Calculated properties

compound & symmetry & functional & remark & electron effective mass m* [m0] \\
\hline
Rb$_{2}$LiIrI$_{2}$Br$_{4}$ & C2/m & DFT (LDA) & doubtful & 1.15 \\
Ag$_{2}$LiGaF$_{6}$ & Fm$\bar{3}$m & DFT (PBEsol) & - & 0.44 \\